r²SCAN+U run on Ba2CrF6 (P21/c) (remark: the magnetic order is undecided) finished: magnetic moment = 0.4 μB per atom
r2SCAN meta-GGA run on Cs2FeGeSe4 (C2) finished: magnetic moment = 0.0 μB per atom
r²SCAN+U run on rhombohedral nickel manganese rhodium oxide (NiMnRh₂O₆) (R3, #146) finished: volume = 10 A^3/atom
DFT (PBE) run on rhombohedral titanium tungsten boride (Ti₃W₂B₁₀) (R3̄m, #166) finished: shear modulus μ = 244.8 GPa, modulus of elasticity in tension = 568 GPa
r2SCAN meta-GGA run on tetragonal lithium manganese iron oxide (Li₃Mn₂Fe₃O₈) (P4̄2m, #111) finished: ρ_calc = 4.82 g/cm³, E_coh = 4.88 eV per atom, N(EF) = 0.332 per eV per atom
r2SCAN meta-GGA run on monoclinic sodium silver selenide (NaAg₃Se₂) (C2/m, #12) finished: calculated band gap = 0.1 eV
r2SCAN meta-GGA run on monoclinic strontium osmium oxide (Sr₃OsO₆) (P2₁/c, #14) finished: ρ_calc = 6.22 g/cm³, E_coh = 5.49 eV per atom
r²SCAN+U run on monoclinic nickel cobalt fluoride (NiCoF₆) (P2₁/c, #14) finished: volume = 11 A^3/atom
DFT (PBE) run on hexagonal terbium gold germanide (TbAuGe) (P6₃mc, #186) finished: formation enthalpy = -0.8 eV per atom
r2SCAN meta-GGA run on tetragonal intermetallic Sc₂ZnGa (P4/mmm, #123) finished: volume = 18 A^3/atom
r²SCAN+U run on triclinic copper manganese fluoride (CuMnF₅) (P1̄, #2) finished: largest site-resolved magnetic moment = 3.31 Bohr magnetons, saturation magnetization = 0.00 T, energy advantage of parallel spin alignment over the best alternative arrangement = -25 meV per magnetic atom
r²SCAN+rVV10 run on rhombohedral potassium copper platinum chloride (KCuPtCl₆) (R3, #146) finished: volume = 23 A^3/atom
r2SCAN meta-GGA run on monoclinic NbLiB₃H (Cm, #8), non-spin-polarized finished: volume = 9 A^3/atom
r²SCAN+rVV10 run on orthorhombic CrSbPo (Pca2₁, #29) finished: formation enthalpy = -0.1 eV per atom
LDA against the same mixture run on monoclinic cesium indium telluride (CsInTe₃) (P2₁/c, #14), compare: mixture finished: ΔE_LDA vs. competing-phase mixture = 45 meV atom⁻¹
r2SCAN meta-GGA run on La3Fe5O12 (R3) finished: volume = 12 A^3/atom
r2SCAN meta-GGA run on cubic potassium barium osmium oxide (KBaOs₂O₆) (Fm3̄m, #225) finished: largest site-resolved magnetic moment = 0.83 Bohr magnetons, saturation magnetization = 0.00 T, absolute value of the spin polarization at EF = 0.0 %, energy advantage of parallel spin alignment over the best alternative arrangement = -36 meV per magnetic atom
diffusion Monte Carlo on cohesion (with LDA's fixed nodes) run on tetragonal beryllium phosphide (Be₃P₂) (P4₂/nmc, #137) finished: DMC cohesive energy = 3.69 eV per atom
r2SCAN meta-GGA run on tetragonal potassium thallium fluoride (KTlF₄) (P4/mmm, #123) finished: volume = 15 A^3/atom
RPBE against the same structure run on Ti2WAl (Fm-3m), compare: structure finished: relative energy ΔE_RPBE with respect to the trial's reported lower-energy structure = 32 meV atom⁻¹
r²SCAN+rVV10 run on fluorite cadmium(II) fluoride finished: magnetic moment = 0.0 μB per atom
r²SCAN+rVV10 run on Ca2PBr (R-3m) finished: formation enthalpy = -1.8 eV per atom
r²SCAN+rVV10 run on In2ZrBr6 (Fm-3m) finished: ρ_calc = 4.68 g/cm³, energy relative to the most stable decomposition products = 20 meV atom⁻¹, E_coh = 3.46 eV per atom
an optimally tuned hybrid (PBE-based, with a spin-orbit correction) run on monoclinic Al₂Li₂SeS₃ (Pc, #7) finished: calculated energy difference ΔEg between the smallest direct and fundamental band gaps using the optimally tuned (OT) hybrid = 0.06 eV